Simulation summary

PBEsol run on Ag5Zn2Ga4 (C2/m) finished: lowest optical-branch frequency at the BZ center (negative for an imaginary mode) = 45.98 cm-1
vdW-DF2 run on VAlO₃ (P2₁/m), (100) slab, d_slab = 14.7 Å (remark: not the ground state) finished: magnetic moment = 0.40 μB per atom
PBEsol run on Y₄HfZrO₁₀ (P1̄), O-site F (site 4 of 5), 1 of 20 replaced (remark: doubtful: the moment doesn't fit the electron count, so bands are partly filled on this k-mesh) finished: net spin magnetisation per cell = 0.749 Bohr magnetons, maximum spin magnetic moment on a single atom = 0.133 Bohr magnetons
MACE-MPA-0+D3(BJ) (machine-learned potential) run on CdHgZn₄S₆ (P3m1), neutral missing S atom (site 1 of 6), 36-atom supercell, referenced to the pure elements finished: ΔE_f = 1.32 eV